* orthorhombic nickel silicide (Ni2Si) in Pnma, #62, no deviation from stoichiometry: RPBE + transition-state theory with r2SCAN vibrations (remark: the same calculation in r2SCAN missed its lab check on diffusion in compounds; a lower path may exist) Ea of Si net-transport diffusivity (not tracer) at 300 °C, ∥ c 2.49 eV, lg D of Si parallel to c at 100 °C, mass-transport diffusivity rather than tracer diffusivity, D in cm² s⁻¹ -35.9, lg D of Si parallel to c at 300 °C, mass-transport diffusivity rather than tracer diffusivity, D in cm² s⁻¹ -24.1, lg D of Si parallel to c at 400 °C, mass-transport diffusivity rather than tracer diffusivity, D in cm² s⁻¹ -20.9
* InP in F-43m, slip by 1/2[1-10] on (111), in the shuffle set, under 2% compressive biaxial strain in the plane: DFT (r2SCAN) (remark: not checked against measurements) unstable stacking-fault energy, relaxed only along the normal 954 mJ/m², fractional slip displacement at the energy maximum, relaxed only along the plane normal 0.5, ideal shear strength (atoms relaxed only normal to the slip plane) 7.80 GPa
* freestanding (001)-oriented monoclinic Hf0.5Zr0.5O2 (P21/c) thin film with a thickness of 6 cation layers, layered Hf/Zr ordering, 1 adsorbed HCl per face, 27 Å² surface cell: r2SCAN+rVV10 (remark: not checked against measurements; sensitive to the arrangement of H) unsigned vacuum potential jump ΔV_vac between opposite faces 0.67 eV, ΔIP vs. bare film (bulk VBM reference, mean of both surfaces) 0.11 eV
* Hf0.5Zr0.5O2 in the tetragonal P42/nmc structure with Y replacing 12.5% of the cations, charge-balanced by vacancies on 3.12% of the O sites, lattice-matched to the polar phase's (001) plane under -2% biaxial strain, own minimum-energy orientation, cation disorder from a single Hf14Zr14Y4O62 SQS: DFT (LDA) (remark: not checked against measurements) average high-frequency dielectric constant ε∞ 5.24
* w-AlN, Hf_Al defect, lowest-energy configuration for each charge state: DD-r2SCAN (remark: not checked against measurements) P_min (q = +1, EF at VBM), lowest principal value of the elastic dipole tensor Pij (P > 0 for expansion) 9.5 eV, elastic dipole P_mid (intermediate eigenvalue, positive for outward expansion of the crystal), charge +1, EF = VBM 9.5 eV, largest elastic dipole eigenvalue at charge +1, Fermi energy at the valence-band maximum (positive if the lattice expands) 13.2 eV
* 2×1-reconstructed clean Si(001), reaction Si3H8(g) → SiH(SiH3)2* + H* (dissociative adsorption) at neighbouring atoms of two dimers in one row (bare Si and bare Si), 2.36 nm² slab cell: transition-state theory on HSE06-D3(BJ)//r2SCAN+rVV10 (remark: r2SCAN+rVV10 missed its lab check on barriers; a barrierless path may exist; a state with two lone dangling bonds may have a lower, spin-polarized form) log10 of the number of barrier crossings per second per free site from the gas at 1 Torr, 400 °C 4.2, log10 of the number of barrier crossings per second per free site from the gas at 1 Torr, 600 °C 3.4, log10 of the number of barrier crossings per second per free site from the gas at 1 Torr, 800 °C 3.0, log10 of the number of barrier crossings per second per free site from the gas at 1 Torr, 1000 °C 2.8, log k (base 10, s⁻¹) referenced to the adsorbed state, T = 400 °C 9.0, log k (base 10, s⁻¹) referenced to the adsorbed state, T = 600 °C 9.8
* non-crystalline In–Ga–Zn oxide with [In]:[Ga]:[Zn] = 2:2:1, O atom (bonded to 3 Ga; 2.85 Å from the defect) at interstitial H (charge -1; as H on metal; nearest metals In at 1.7 Å, Ga at 2.5 Å, Ga at 2.6 Å, Ga at 3.3 Å and Ga at 3.3 Å): HSE06 on r2SCAN geometries (remark: such values missed their lab check; a learned potential made the glass; the structure isn't a minimum in HSE06; usually not the lowest form at this charge) ¹⁷O QCC (C_Q) 6.48 MHz
* non-crystalline In–Ga–Zn oxide with [In]:[Ga]:[Zn] = 2:3:1, O atom (bonded to 1 Ga and 3 Zn; 3.26 Å from the defect) at an O vacancy (charge +2; the missing O was bonded to 1 In, 2 Ga and 1 Zn; nearest metals Ga at 1.9 Å, Ga at 2.2 Å, Zn at 2.3 Å, In at 2.7 Å and Ga at 3.0 Å): DFT (r2SCAN) (remark: such values missed their lab check; a learned potential made the glass) ¹⁷O QCC (C_Q) -1.66 MHz, EFG asymmetry parameter η 0.28
* gas-phase dissociative ionization e⁻ + InMe3(NH3) → InMe3 + NH3⁺ + 2 e⁻: r2SCAN-D4//ωB97X-D3(BJ) (remark: not checked against measurements) reaction threshold energy from thermochemistry at 0 K 10.58 eV
* elementary step Al(C2H5)3I* + ScI2* → Al(C2H5)2I* + Sc(C2H5)I2* on Al/Sc-terminated Al3Sc(111): rev-vdW-DF2 (remark: this method missed its lab check; the saddle is only one stage's, and another may be higher; DFT didn't follow the whole path) barrier height from the separately adsorbed reactants 0.40 eV
* amorphous InGaZnO4 of low density (4.75 g/cm³), O atom (neighbours Zn at 1.89 Å (which has 4 O), In at 2.07 Å (3 O), In at 2.15 Å (5 O); 2.95 Å from the defect) at an O vacancy holding one H (charge 0; as H on metal; the missing O was bonded to 2 In, 1 Ga and 1 Zn; nearest metals Zn at 2.0 Å, Ga at 2.2 Å, In at 2.6 Å, In at 2.9 Å and Ga at 3.2 Å): HSE06 on r2SCAN geometries (remark: not checked against measurements; a learned potential made the glass; this form is never the stable one in HSE06) ¹⁷O isotropic hyperfine coupling constant -67.0 MHz, smallest-magnitude principal component of the oxygen-17 hyperfine interaction -51.5 MHz, ¹⁷O hyperfine principal value (intermediate in magnitude) -51.9 MHz, largest-magnitude ¹⁷O A-tensor principal component -97.6 MHz
* gaseous ReOF2⁺, triplet, cation of: difluorooxorhenium: ωB97X-D3(BJ) (remark: a ground state's spin is unsure) r(Re-O) 1.631 Å, center-to-ligand Re-F separation 1.809 Å, F-Re-F bond angle 120 °, ∠F–Re–O 120 °
* an adatom of S on free-standing monolayer 2H-MoS2: rev-vdW-DF2 ground-state charge for electron chemical potential at midgap 0.00 e
* free pair of neutral magnesium and phosphorus atoms, putative electronic ground state: scalar-relativistic r2SCAN HOMO level at 0.9 Å separation -6.15 eV, HOMO level at 1 Å separation -6.01 eV, HOMO level at 1.1 Å separation -5.92 eV, HOMO level at 1.2 Å separation -5.91 eV, HOMO level at 1.3 Å separation -5.88 eV, HOMO level at 1.4 Å separation -5.54 eV
* SiMe3(NMe2) adsorbed on Mo(110), with half a layer of O in threefold hollows (2×1), molecularly adsorbed at 0.89 per nm²: vdW-DF2 (remark: not checked against measurements) E_ads (negative for stable adsorption) -0.72 eV
* reaction H2O* + O* → 2 OH* on Mo/Si-terminated tetragonal MoSi2(110): optB88-vdW//rev-vdW-DF2 (remark: the same calculation in rev-vdW-DF2 missed its lab check; a lower minimum lies just before the saddle) barrier height from the separately adsorbed reactants 0.27 eV
* Zn/Si co-substituted wurtzite AlN with cation-site fractions of 16.7% Zn and 16.7% Si, (0001) growth plane, +3% biaxial strain, disorder represented by a single quasi-random Al32Zn8Si8N48 supercell: r2SCAN+rVV10 (remark: this method missed its lab check) ε∞ (E ⊥ c) 4.57, ion-clamped dielectric constant parallel to c 4.67
* gas-phase reaction RuCpI(CO)2 → RuCp(CO)2 + I: a collision-limit estimate on PBE0-D3(BJ) (remark: not checked against measurements) upper-limit estimate of log10(k∞ / s⁻¹) at T = 200 °C -9.3, upper-limit estimate of log10(k∞ / s⁻¹) at T = 300 °C -4.7, upper-limit estimate of log10(k∞ / s⁻¹) at T = 400 °C -1.5
* gaseous SiMe2(SiMe3), name: dimethyl(trimethylsilyl)silicon: r2SCAN-D4//ωB97X-D3(BJ) (remark: not checked against measurements) VIE 6.95 eV, IP_ad 6.17 eV, vertical EA 0.36 eV, adiabatic electron affinity (EA_a) 0.95 eV, vertical detachment energy of the anion 1.50 eV
* am-In2O3, O atom (bonded to 4 In; 2.59 Å from the defect) at interstitial H (charge -1; as H on metal; nearest metals In at 1.9 Å, In at 2.0 Å, In at 2.9 Å, In at 3.0 Å and In at 3.2 Å): LAK on r2SCAN geometries (remark: such values missed their lab check; a learned potential made the glass; usually not the lowest form at this charge) ¹⁷O QCC (C_Q) 3.14 MHz
* bare W(110), reaction HfCp2Cl2 → C10H9Cl2Hf* + H* (by C-H scission; HfCp2Cl2 = dichlorobis(cyclopentadienyl)hafnium) at a full inhibitor layer of bis(dimethylamino)dimethylsilane (bound by SiMe2(NMe2)2 → SiC4H12N* + C2H6N*; 1.3 per nm²), 1.48 nm² cell: optB88-vdW//r2SCAN+rVV10 (remark: not checked against measurements; the inhibitors move aside, over an unknown barrier) TS energy relative to separated reactants 1.01 eV, activation energy Ea referenced to the adsorbed state 1.54 eV, transition-state destabilization by the inhibitor (positive if raised), inhibited minus uninhibited surface at their respective best sites 2.55 eV, energy of the adsorbed products relative to the separated reactants 0.10 eV
* cleavage of chlorine from surface-bound SiH2Cl, with SiH2 and Cl both staying adsorbed, on Mo3Si(110) terminated by silicon: optB88-vdW//rev-vdW-DF2 (remark: the same calculation in rev-vdW-DF2 missed its lab check) activation energy from the adsorbed reactant 0.16 eV
* OH(ads) → H(ads) + O(ads) on Ru(0001) with 11.8 O atoms per nm² preadsorbed, simulation cell of 1.02 nm² in the surface plane: optB88-vdW//rev-vdW-DF2 (remark: not checked against measurements) energy of reaction with all species adsorbed separately 0.49 eV
* non-crystalline In–Ga–Zn oxide with [In]:[Ga]:[Zn] = 5:1:6, O vacancy (charge +1; the missing O was bonded to 1 In, 1 Ga and 2 Zn; nearest metals Ga at 1.7 Å, Zn at 1.8 Å, Zn at 2.0 Å, In at 2.6 Å and Zn at 3.3 Å): hybrid DFT (HSE06) (remark: not checked against measurements; a learned potential made the glass) relative energy E_rel (zero at the mean of the two neighboring charge states, positive for a never-stable form) 1.12 eV
* wurtzite Al0.75Sc0.25N with Zn on 2.08% of the cation sites and Zr on 2.08% of the cation sites, stress-free, one quasi-random Al34Sc12ZrZnN48 cell: hybrid DFT (HSE06) (remark: the same calculation in r2SCAN+rVV10 missed its lab check) thickness-extensional coupling factor squared, k_t² 16.1 %
* the product complex of the gas-phase silylation Rh(CH2CHCH2)3 + SiHCl3 → Rh(CH2CHCH2)2(SiCl3) + CH3CHCH2, singlet: ωB97X-D3(BJ) S − S(separated reactants) at 298 K and 1 bar -181.3 J/(mol K), net charge of the first reactant fragment from Hirshfeld population analysis 0.22 e
* uncovered W(110) vs. NH2/NH-terminated amorphous Si3N4 (4.3 and 4.3 per nm² respectively), initial uptake of tetrakis(tert-butoxo)hafnium after the inhibitor acetic acid (100 Pa; a layer with a one-molecule gap in each cell wherever it stays), precursor pressure at the surface 10 Pa: transition-state theory on rev-vdW-DF2//r2SCAN+rVV10 (no better than guessing on published processes) (remark: this method missed its lab check on sticking probabilities; first steps on ideal surfaces, not a film's selectivity; one patch of a glass that a learned potential made; the slab has a lower form; this approach missed its lab check on selectivity; uptake on W(110) is rough) log10[uptake rate on W(110) / uptake rate on Si3N4] at 150 °C -16.5, log10[uptake rate on W(110) / uptake rate on Si3N4] at 250 °C -13.1, log10[uptake rate on W(110) / uptake rate on Si3N4] at 350 °C -11.1
* [In(CH4N2S)(H2O)5]3+ (solvent: water), octahedral, singlet, ligand bound by 1 S; ligand, in any protonation state: thiourea: ωB97M-V/SMD//B3LYP-D4 with no outer waters In charge in Knizia's intrinsic atomic orbital scheme 1.54 e, intrinsic atomic orbital charge on the thiourea ligand 0.52 e, average IAO charge per water ligand 0.19 e, partial charge on the most positive H atom from intrinsic atomic orbital analysis 0.446 e
* AlB2-type CaGa2 in P6/mmm, r2SCAN structure: LAK (remark: the lattice has imaginary phonons at 295 K in one or more functionals) ballistic conductance per unit area across the (0001) plane 0.475 ×10¹⁵ S/m², ballistic conductance per unit area across the (10-10) plane 0.459 ×10¹⁵ S/m², ballistic conductance per unit area across the (11-20) plane 0.462 ×10¹⁵ S/m², ballistic conductance per unit area across the (10-11) plane 0.470 ×10¹⁵ S/m²
* rocksalt MgO with 4 Mg replaced by Be in a supercell of 16 formula units, one quasi-random cell, (001) film clamped to the lattice of TiN, space group P1, pseudocubic axes a ≤ b: DFT (PBEsol) (remark: the same calculation in r2SCAN+rVV10 missed its lab check; r2SCAN+rVV10 missed a lab check of how strain shifts anatase's soft mode) soft-mode frequency (E ∥ a) 414 cm^-1, b-axis soft-mode frequency 380 cm^-1, polar soft-mode frequency ωSM along c 379 cm^-1, fractional soft-mode contribution to ε_ion along a 0.10, soft-mode fraction of the ionic dielectric tensor component ε_ion,bb 0.07, soft-mode share of the c-axis lattice permittivity 0.07
* cubic Cu in Fm-3m, #225, free-standing [100] nanowire (d = 1.35 nm), 45 atoms/cell, 300 K, I ∥ wire axis: PBEsol on rescaled r2SCAN geometries (remark: not checked against measurements) conductance in the ballistic limit 18.3 G₀, ballistic conductance normalised to cross-sectional area 0.994 ×10¹⁵ S/m², (G_bal/A)/(G_bal/A)_bulk 0.889, conductivity ratio σ/σ_bulk assuming equal, constant relaxation times 0.748
* clean Au(111), ordered monolayer of the thiol C6HF5S (R-SH → RS* + ½ H2, R = pentafluorophenyl), molecular coverage 3.43 nm⁻², 2 per periodic cell: rev-vdW-DF2 (remark: without the metal adatoms that real thiolates bind; without the herringbone reconstruction) number of adsorbate–surface bonds averaged over the molecules 2 per molecule, mean S_ads–Au_surf bond length 2.50 Å